Q: What does PBEsol give for MgScCo₃Ni (space group R3m, rhombohedral)?
A: The ΔH_mix relative to MgScNi₄ (F4̄3m) and MgScCo₄ (F4̄3m) is 4.653 meV atom⁻¹, the polycrystalline Poisson's ratio ν (Hill average) is 0.292, the longitudinal sound velocity v_l (polycrystalline) is 6.064 km s⁻¹, the transverse wave speed c_T in a polycrystalline solid is 3.287 km s⁻¹ and the θ_D from the mean sound velocity is 466.2 K.